Q: What does rMS-RPBEl give for GaAu₂Y₃ (space group P4/mmm, No. 123) (+1.5% uniaxial strain along [100], other dimensions held)?
A: The electronic density of states near the Fermi level (within about 0.2 eV) is 0.553 states/eV per atom, the E_strain is 1.845 meV/atom and the σ (uniaxial, tension positive) is 1.616 GPa.

Measurements on unstrained MgSe (zincblende, F-43m) find a band gap of 4.0 eV.
Task: estimate the HSE06 result for zincblende MgSe (+2.25% biaxial strain in the (111) plane).
Answer: computed electronic band gap 3.34 eV

Q: What does PET-MAD-S 1.6 (machine-learned potential) give for WKCsO₂F₄ (space group Cm, No. 8)?
A: The Voigt–Reuss–Hill shear modulus is 9.46 GPa, the Hill-averaged Young's modulus is 24.10 GPa, the maximum zone-centre vibrational frequency of the computational cell is 887.0 cm⁻¹, the formation energy referenced to the C2/m phases of Cs₂WO₂F₄ and K₂WO₂F₄ is 16.54 meV/atom, the isotropic Poisson ratio (VRH) is 0.273 and the longitudinal wave speed cL in a polycrystal is 2.516 km/s.

Task: estimate the HISS result for Ta5V (space group Cmmm) (+0.75% biaxial strain in the (010) plane).
Answer: electronic density of states near the Fermi level (within about 0.2 eV) 0.934 states/eV per atom, E_strain 2.238 meV/atom and mean in-plane stress (negative in compression) 2.328 GPa